Computed values

Q: What does GGA-PBEsol give for TaW6 intermetallic (R-3m, no. 166) (remark: without LO-TO splitting)?
A: The highest phonon wavenumber at q = 0 (without LO–TO splitting) is 202 1/cm.

Q: What does HSE06+D3(BJ) give for In2Ga2Se3Te (Cm, no. 8) (+2% biaxial strain in the (100) plane) (remark: without LO-TO splitting)?
A: The highest phonon wavenumber at q = 0 (without LO–TO splitting) is 289 1/cm.

Task: estimate the r²SCAN result for Li2HfBr2I4 (C2/m, no. 12) (remark: without LO-TO splitting).
Answer: highest phonon wavenumber at q = 0 (without LO–TO splitting) 279 1/cm

Q: What does rVV10 give for Ti2MoS4Se2 (P-6m2, no. 187) (on the lattice of W2MoS4Se2) (remark: without LO-TO splitting)?
A: The highest phonon wavenumber at q = 0 (without LO–TO splitting) is 405 1/cm.

Q: What does PET-OMAD-S (machine-learned potential) give for BaCaAuAs (barium calcium gold arsenide) (F-43m, no. 216) (remark: without LO-TO splitting)?
A: The highest phonon wavenumber at q = 0 (without LO–TO splitting) is 134 1/cm.

Task: estimate the GGA-PBEsol result for Zr4LiCu intermetallic (Cmmm, no. 65) (remark: without LO-TO splitting).
Answer: highest phonon wavenumber at q = 0 (without LO–TO splitting) 415 1/cm

Task: estimate the GGA-PBEsol result for Pb4Zr3O10 (lead zirconium oxide) (I4/mmm, no. 139) (on the lattice of Ba4Zr3O10) (remark: without LO-TO splitting).
Answer: highest phonon wavenumber at q = 0 (without LO–TO splitting) 654 1/cm

Task: estimate the EAM (force field) result for Pd2Pt2Al intermetallic (C2/m, no. 12) (remark: without LO-TO splitting).
Answer: highest phonon wavenumber at q = 0 (without LO–TO splitting) 292 1/cm

Q: What does GGA-PBEsol give for CaZnSn (P63mc) (remark: without LO-TO splitting)?
A: The highest phonon wavenumber at q = 0 (without LO–TO splitting) is 223 1/cm.

Q: What does GGA-PBEsol give for Ba4Hf3TiO12 (barium hafnium titanium oxide) (Amm2, no. 38) (remark: without LO-TO splitting)?
A: The highest phonon wavenumber at q = 0 (without LO–TO splitting) is 729 1/cm.

Task: estimate the PET-OMat-S (machine-learned potential) result for Na2Ga2Se3Te (C2, no. 5) (remark: without LO-TO splitting).
Answer: highest phonon wavenumber at q = 0 (without LO–TO splitting) 235 1/cm

Q: What does PET-OMat-S (machine-learned potential) give for Cd2Ag3 intermetallic (Immm, no. 71) (-3% uniaxial strain along [001]) (remark: without LO-TO splitting)?
A: The highest phonon wavenumber at q = 0 (without LO–TO splitting) is 132 1/cm.